First-principles data

formula & space group & method & atomisation energy per atom including spin-orbit effects [eV/atom] & experiment \\
\hline
sodium calcium osmium oxide (Na$_3$Ca$_2$OsO$_6$) & C2/m & DFT (r2SCAN) & 4.84 & - \\
lithium copper tantalum sulfide (Li$_3$Cu$_3$Ta$_2$S$_8$) & I222 & DFT (r2SCAN) & 4.45 & - \\
K2LiIrF6 & Fm-3m & DFT (r2SCAN) & 4.07 & - \\
Al$_2$Ir$_2$NiTi$_2$Mg & P$\bar{4}$m2 & DFT (r2SCAN) & 5.21 & - \\
lithium hafnium sulfide (Li$_4$HfS$_4$) & C2/m & DFT (r2SCAN) & 4.29 & - \\
intermetallic CaTiIr & P4/nmm & DFT (r2SCAN) & 5.01 & - \\
lithium tantalum oxide (LiTaO$_2$) & P6$_3$/mmc & DFT (r2SCAN) & 6.27 & - \\
copper iridium sulfide (CuIrS$_2$) & C2/m & DFT (r2SCAN) & 4.39 & - \\
platinum chromium hafnium oxide (PtCrHfO$_6$) & P4$_2$nm & DFT (r2SCAN) & 5.66 & - \\
sodium chromium hafnium sulfide (Na$_2$Cr$_2$HfS$_6$) & C2/m & DFT (r2SCAN) & 4.41 & - \\
lanthanum tantalum oxynitride & P1 & DFT (r2SCAN) & 7.00 & - \\
YZr2Ir3 & P4/mmm & DFT (r2SCAN) & 6.61 & - \\
hcp xenon & P6$_3$/mmc & r²SCAN+rVV10 & 0.18 & Xe (fcc, Fm-3m): cohesive energy 16 kJ/mol (extrapolated to 0 K) \\
calcium tantalum oxide (Ca$_4$Ta$_2$O$_9$) & P6$_3$/m & DFT (r2SCAN) & 6.57 & - \\
aluminum orthotantalate & P2$_1$/c & DFT (r2SCAN) & 6.89 & - \\
rubidium calcium hafnium oxide (Rb$_2$CaHf$_3$O$_8$) & R3m & DFT (r2SCAN) & 6.39 & - \\
intermetallic ZrRuIrAl & F$\bar{4}$3m & DFT (r2SCAN) & 6.38 & - \\
C13H16N4PtS4 & P-1 & r²SCAN+rVV10 & 4.61 & - \\
HfNa$_2$Si$_4$O$_{11}$ & C2/c & DFT (r2SCAN) & 6.25 & - \\
rubidium copper tantalum sulfide (RbCu$_2$TaS$_4$) & Ama2 & DFT (r2SCAN) & 4.50 & - \\
RbTaP$_2$O$_8$ & P$\bar{3}$ & DFT (r2SCAN) & 5.82 & - \\
potassium sodium hafnium oxide (KNaHfO$_3$) & C2/c & DFT (r2SCAN) & 5.49 & - \\
Li$_2$HfO$_6$H$_6$ & R$\bar{3}$ & r²SCAN+rVV10 & 4.55 & - \\
calcium hafnium nitride (CaHf$_4$N$_6$) & Cmcm & DFT (r2SCAN) & 6.85 & - \\
Rb4IrO5 & I4 & DFT (r2SCAN) & 3.66 & - \\
RbLiHfO3 & Cmcm & DFT (r2SCAN) & 5.64 & - \\
lanthanum zinc hafnium oxide (La$_2$ZnHfO$_6$) & R$\bar{3}$ & DFT (r2SCAN) & 6.54 & - \\
magnesium zinc tungsten oxide (Mg$_2$ZnWO$_6$) & R3 & DFT (r2SCAN) & 5.43 & - \\
PtS$_2$Cl$_6$ & P$\bar{1}$ & r²SCAN+rVV10 & 2.60 & - \\
VHfO$_4$F & C2/m & DFT (r2SCAN) & 6.48 & - \\
sodium hexanitritoiridate(III) & R$\bar{3}$m & DFT (r2SCAN) & 4.05 & - \\
NaHfO$_5$P & C2/c & DFT (r2SCAN) & 6.05 & - \\